Simulation summary

Mo(110)/BCC Ta(110) coincidence interface doped with Cr, A = 0.63 nm² per solute, coincidence lattice of 9:8 surface meshes, azimuthal rotation 19.5°, Ta strained by 1.1% and 1.1% | PBEsol (remark: the same calculation in r2SCAN missed its lab check; an idealized interface, with no sites tried inside the Ta; an atom of the conductor has entered the other material) | change in ideal work of separation per segregant atom, Rice-Wang thermodynamic model, segregant on the Mo fracture surface (negative if embrittling): 0.14 eV
Nb at the Σ11 (113)[1-10] symmetric tilt grain boundary of fcc Rh, areal solute density 1/0.84 nm⁻² | PBEsol (remark: only its sign in r2SCAN was checked against measurements) | Rice-Wang change in work of separation per solute atom, solute left in its as-cleaved position (negative if embrittling): -0.04 eV
Sb at the [-111] Σ13 (431) symmetric tilt grain boundary in bcc Mo, areal solute density 1/1.01 nm⁻² | PBEsol (remark: only its sign in r2SCAN was checked against measurements) | Rice-Wang change in work of separation per solute atom, solute left in its as-cleaved position (negative if embrittling): -1.85 eV
substitutional Mn on the Ru sublattice at the Σ9 (221)/[1-10] STGB in CsCl-type RuAl, areal solute density 1/0.80 nm⁻² | PBEsol (remark: not checked against measurements; the fracture surfaces are metastable) | free-surface minus interface segregation energy per solute atom (Rice-Wang, negative = embrittling), with the most stable site on either fracture surface: -0.93 eV
Pd at the Σ13 (431)[-111] STGB in fcc Cu, areal solute density 1/0.98 nm⁻² | r²SCAN (remark: only its sign was checked against measurements) | Rice-Wang change in work of separation per solute atom, solute left in its as-cleaved position (negative if embrittling): 0.24 eV | change in work of separation per unit area (solute left in its as-cleaved position): 0.04 J m-2
Mg substituting for Al at the Σ5 (310)[001] symmetric tilt grain boundary in RhAl with the CsCl structure, areal solute density 1/0.84 nm⁻² | PBEsol (remark: not checked against measurements) | free-surface minus interface segregation energy per solute atom (Rice-Wang, negative = embrittling), with the most stable site on either fracture surface: -0.24 eV
Si at the bcc Ta Σ5 (310)[001] symmetric tilt GB, areal solute density 1/1.04 nm⁻² | PBEsol (remark: only its sign in r2SCAN was checked against measurements; the cut leaves faces that lie above the crystal's plain ones) | free-surface minus interface segregation energy per solute atom (Rice-Wang, negative = embrittling), with the most stable site on either fracture surface: -0.55 eV
Ti substituting for Al at the Σ5 (210)[001] symmetric tilt grain boundary in NiAl with the CsCl structure, areal solute density 1/0.73 nm⁻² | RPBE (remark: not checked against measurements) | Rice-Wang change in work of separation per solute atom, solute left in its as-cleaved position (negative if embrittling): 0.60 eV
Ge substituting for Al at the (112)[1-10] symmetric tilt grain boundary in θ-CuAl2, one solute atom per 0.83 nm² | RPBE (remark: not checked against measurements; the fracture surfaces are metastable) | free-surface minus interface segregation energy per solute atom (Rice-Wang, negative = embrittling), with the most stable site on either fracture surface: -1.03 eV
Al at the coincidence-site interface formed by Ru(0001) and 3C-SiC(111) with Si termination, area per solute 0.76 nm², supercell with 4:3 surface cells, rotation angle 30°, in-plane strains in SiC of 1.4% and 1.4% | RPBE (remark: the same calculation in r2SCAN missed its lab check; an idealized interface, with no sites tried inside the SiC; a lower, rearranged form on a fracture surface isn't counted) | change in ideal work of separation per segregant atom, Rice-Wang thermodynamic model, segregant on the Ru fracture surface (negative if embrittling): -0.36 eV
Ta at the coincidence interface of Rh(111) with N-terminated TiN(111), one solute atom per 1.00 nm², matched at 16:13 surface cells, rotated by 13.9°, TiN strained by -0.4% and -0.4% | RPBE (remark: the same calculation in r2SCAN missed its lab check; an idealized interface, with no sites tried inside the TiN) | Δ(2γ_int) per solute atom in the Rice-Wang model, solute on the TiN fracture surface (negative = embrittling): 0.99 eV
W_Si substitution at the CSL Σ5 (310)[001] symmetric tilt boundary in CaF2-structured NiSi2, areal solute density 1/0.92 nm⁻² | r²SCAN (remark: not checked against measurements; may depend strongly on the coverage; the fracture surfaces are metastable; the cut leaves faces that lie above the crystal's plain ones) | free-surface minus interface segregation energy per solute atom (Rice-Wang, negative = embrittling), with the most stable site on either fracture surface: 0.61 eV | change in work of separation per area, solute in the most favourable surface site on either side of the fracture: 0.11 J m-2 | free-surface segregation energy from its most stable form, off the lattice sites beside an empty Si site, in bulk NiSi2 (negative if bound) (solute at its most stable site on either fracture surface): -0.11 eV
Ag at the Σ7 (0001) twist grain boundary in hcp Ru, one solute atom per 1.33 nm² | PBEsol (remark: only its sign in r2SCAN was checked against measurements) | free-surface minus interface segregation energy per solute atom (Rice-Wang, negative = embrittling), with the most stable site on either fracture surface: -1.08 eV
interstitial F at the coherent interface of C54 TiSi2(001) with O-terminated α-quartz SiO2(0001), area per solute 0.59 nm², commensurate at 1:1 surface cells, twist angle of 0.1°, in-plane strains of -2.9% and -3.4% in SiO2, lattice axes labelled a < b < c | PBEsol (remark: the same calculation in r2SCAN missed its lab check; an idealized interface, with no sites tried inside the SiO2; the fracture surfaces are metastable; the conductor would break within itself first; the bare oxygen-rich face may have a lower form) | Δ(2γ_int) per solute atom in the Rice-Wang model, solute on the TiSi2 fracture surface (negative = embrittling): -1.87 eV
Pd at the Ru(0001)/TiN(111) coincidence interface with Ti-terminated TiN, area per solute 1.01 nm², supercell with 16:13 surface cells, rotation angle 13.9°, in-plane strains in TiN of 0.3% and 0.3% | r²SCAN (remark: this method missed its lab check; an idealized interface, with no sites tried inside the TiN; the conductor would break within itself first) | change in ideal work of separation per segregant atom, Rice-Wang thermodynamic model, segregant on the Ru fracture surface (negative if embrittling): -0.22 eV | change in work of separation per unit area (solute on the Ru fracture surface): -0.03 J m-2
Ni at the coincidence interface of Ru(0001) with O-terminated α-quartz SiO2(0001), one solute atom per 0.82 nm², matched at 13:4 surface cells, rotated by 13.9°, SiO2 strained by -0.9% and -0.9% | r²SCAN (remark: this method missed its lab check; an idealized interface, with no sites tried inside the SiO2; the fracture surfaces are metastable; the bare oxygen-rich face may have a lower form) | change in ideal work of separation per segregant atom, Rice-Wang thermodynamic model, segregant on the Ru fracture surface (negative if embrittling): 0.31 eV | change in work of separation per unit area (solute on the Ru fracture surface): 0.06 J m-2